atomic P on the Si-terminated tetragonal MoSi2(112) surface, 1.2 phosphorus atoms per square nanometre, energetically most favourable site; rev-vdW-DF2; P height above the topmost atoms of the clean surface 1.17 Å; r(P–nearest Si) 2.20 Å; r(P–nearest Mo) 2.64 Å; Bader net atomic charge Q(P) -1.00 e
surface reaction NH₃(ads) + I(ads) → NH₂(ads) + HI(ads) on N/Ti-terminated TiN(100); optB88-vdW//rev-vdW-DF2 (remark: not checked against measurements); ΔrE for separately adsorbed species 1.99 eV
single Ru adatom on Co(0001) with Pb in a quarter of its top layer; RPBE (remark: the same calculation in r2SCAN+rVV10 missed its lab check on metal adatoms; the adatom is metastable, as it's lower once it enters or rearranges the surface; the added element's arrangement is assumed); adsorption energy referenced to the isolated gas-phase atom (negative if bound) -4.327 eV
chlorinated (1̄11) facet of m-HfO₂ carrying 9.2 Cl per square nanometre, reaction HfI3* + Cl* + HI(g) → HfI4* + HCl(g) at a top Hf atom (originally bonded to 4 O and 3 Cl), 1.31 nm² supercell; HSE06-D3(BJ)//r²SCAN+rVV10 (remark: not checked against measurements; includes the strain of a crowded layer; may include a rearrangement of the surface); reaction energy for uptake of the ligand 0.01 eV
free-standing ZrO₂ slab (parent phase: tetragonal P42/nmc, orientation: (110), cation layers: 6), reference cell for hkl: 3.6 × 3.6 × 5.2 Å, adsorbate loading per face: 2 H₂O per 26 Å²; r²SCAN+rVV10 (remark: not checked against measurements); average bond length d_avg between surface OH and its 2 coordinating cations 2.23 Å; average q_Bader of surface OH bound to 2 cations -0.69 e
decomposition step of surface-bound cyclic C(CH₂CH₃)(O)CHCCHCH to cyclic C(CH₂CH₃)(O)CCCHCH plus adsorbed H on Rh(211); rev-vdW-DF2; C-H bond length in the transition state (breaking bond) 1.55 Å; imaginary frequency of the transition state (magnitude, rigid slab) 748 cm⁻¹; transition-state net Bader charge of the adsorbate -0.78 e; ZPE difference between transition state and initial state -0.14 eV
tantalum trialuminide (I4/mmm), D022 structure, in tension along [001], other stresses relaxed; r²SCAN; initial modulus of elasticity 284 GPa
[MoO₃(C₆H₅O)]- in aqueous media, tetrahedral, singlet, ligand bound by 1 phenolic O; ligand, in any protonation state: phenolate; B3LYP-D4/C-PCM with no outer waters; bond length from Mo to the ligand's phenolic O 1.917 Å; d(Mo–O_oxo) 1.737 Å
SiGe (F-43m) at 6.25% Sn occupancy of the Si site (1.5×10²¹ Sn atoms per cm³), atomically ordered alloy, neutral dopants on a regular lattice, r2SCAN cell of the dopant-free crystal, SOC off; TASK on r²SCAN geometries (remark: not checked against measurements); host-band free-carrier count per dopant 0.00
the asymmetric 25.9° tilt grain boundary about [111], (-9 16 -7)/(-1 1 0) in fcc Cu; GGA-PBEsol (remark: not checked against measurements); grain-boundary energy γGB 1.03 J/m2
single Y atom on freestanding 1H-MoTe₂ monolayer with an Te divacancy formed by removing the top and bottom Te atoms of one column; r²SCAN+rVV10 (remark: not checked against measurements; leaving the opening costs more); cross-layer diffusion barrier from the global-minimum site 1.06 eV
Ge(111), with one H on each top Ge atom, etch step (*Ge)GeF3 + HF(g) → *GeH + GeF4(g) (HF breaking the last Ge-Ge back bond; once the site has reacted with 2 HF), 1.25 nm² cell; RPBE//r²SCAN+rVV10 (remark: not checked against measurements; may include the relief of strain in an etched pit; other bonds change too); reaction energy before product desorption (relative to isolated reactants) 0.98 eV
interstitial H near the interface of amorphous HfO2 on amorphous InGaZn4O7, 3.9 Å into the amorphous InGaZn4O7 from interface 2, bonded to 1 O at charge +1, bonded to 2 Zn at charge -1, Fermi level at the VBM of amorphous InGaZn4O7, against H2 molecules; HISS (remark: one site in one model; not checked against measurements); defect formation energy in charge state +1 -3.82 eV; defect formation energy in charge state -1 4.39 eV
NH2 adsorbed on Si-terminated C49-TiSi2(021) (axes a < c < b); optB88-vdW//rev-vdW-DF2 (remark: the same calculation in rev-vdW-DF2 missed its lab check); E_f (vs. NH₃(g), H₂(g)) -1.40 eV
amorphous InGaZnO4 (cooled at 270 K/ps), In atom (bonded to 5 O at 2.09 to 2.20 Å), defect-free, quenched sample 6; LAK on r²SCAN geometries (remark: such values missed their lab check, which had only other elements; a learned potential made the glass); nuclear quadrupole interaction constant C_Q(¹¹⁵In) 172 MHz
non-crystalline In–Ga–Zn oxide with [In]:[Ga]:[Zn] = 1:1:2, Zn atom (bonded to 4 O; 3.87 Å from the defect) at an O vacancy holding one H (charge -1; as H on metal; the missing O was bonded to 1 In, 1 Ga and 2 Zn; nearest metals Zn at 2.0 Å, Ga at 2.0 Å, In at 2.1 Å, Zn at 2.3 Å and Zn at 3.4 Å); HSE06 on r²SCAN geometries (remark: such values missed their lab check; a learned potential made the glass; it may ionize in a larger cell; metals trap two of the electrons, and in HSE06 such forms are almost never as stable as charge +1); QCC C_Q for Zn-67 18.0 MHz